{"formula": "ordered Ga0.5Al0.5Sb", "sg": "R3m", "case": "(0001) biaxial strain, ε = -1.2%", "xc": "PBEsol", "out-of-plane strain normal to (0001) [%]": 0.649}
{"formula": "V2CN", "sg": "P-3m1", "case": "-1% [0001] uniaxial strain", "xc": "PBEsol", "⟨ε⊥⟩ [%]": 0.287}
{"formula": "Ag2CuSn", "sg": "P3m1", "case": "pressurized to 7.5 GPa", "xc": "WC", "density of electronic states g(E) within roughly 0.2 eV on either side of the Fermi level [states/eV per atom]": 0.330}
{"formula": "SbTaS4", "sg": "Cm", "case": "pressurized to 1.5 GPa", "xc": "LDA", "density of electronic states g(E) within roughly 0.2 eV on either side of the Fermi level [states/eV per atom]": 0.296}
{"formula": "MgCu6O7", "sg": "C2/m", "xc": "LDA", "magnetization M [μB per atom]": 0.00}
{"formula": "MgIr2Si", "sg": "Fm-3m", "xc": "vdW-DF-cx", "remark": "doubtful: the average over energy may be far from the value at the Fermi level itself, and can even change the other way", "density of electronic states g(E) within roughly 0.2 eV on either side of the Fermi level [states/eV per atom]": 0.431, "⟨vF⟩ [10⁵ m/s]": 3.091}
{"formula": "MgZn3S2Se2", "sg": "P3m1", "case": "-2.25% [0001] uniaxial strain", "xc": "LDA", "calculated minimum direct band gap [eV]": 1.322}
{"formula": "8H-SiC", "sg": "P63mc", "case": "+1.5% biaxial strain in the (0001) plane, other dimensions held", "xc": "GFN1-xTB (tight binding)", "CBM effective mass [m0]": 0.55, "experiment": "unstrained SiC (alpha, wurtzite, P63mc): electron mass 0.6 m_e (300 K)"}
{"formula": "YScAlN3", "sg": "Imm2", "case": "(010) biaxial strain, ε = -2%", "xc": "PBEsol", "V/N [Å³/atom]": 11.2}
{"formula": "Ru3NiSi4", "sg": "R3", "case": "keeping the Co3NiSi4 lattice", "xc": "PBEsol", "density of electronic states g(E) within roughly 0.2 eV on either side of the Fermi level [states/eV per atom]": 0.581}
{"formula": "Zn3GeO4", "sg": "R3m", "case": "(0001) biaxial strain, ε = +0.5%", "xc": "rev-vdW-DF2", "remark": "doubtful: the gap is so narrow that the bands may be inverted", "direction-averaged hole mass mh (harmonic mean) [m0]": 3.211}
{"formula": "AgBr (silver monobromide)", "case": "two-dimensional crystal", "xc": "PET-OMat-S (machine-learned potential)", "heat of formation [eV per atom]": -0.43}
{"formula": "TiC", "sg": "P63/mmc", "case": "+2% biaxial strain in the (10-10) plane", "xc": "PET-OMat-S (machine-learned potential)", "E_strained − E_unstrained [meV per atom]": 8.399, "average in-plane stress (tensile positive) [GPa]": 5.505}
{"formula": "CuAgCl2", "sg": "P-4m2", "case": "pressurized to 2 GPa", "xc": "LDA (VWN)", "calculated minimum direct band gap [eV]": 0.269}
{"formula": "ordered Sn0.5Ge0.5Se2", "sg": "I-4", "case": "(001) biaxial strain, ε = +0.75%", "xc": "HSE06@PBE", "calculated bandgap energy [eV]": 2.20}
{"formula": "NbMoS4", "case": "sheet", "xc": "optB86b-vdW", "calculated bandgap energy [eV]": 0.00}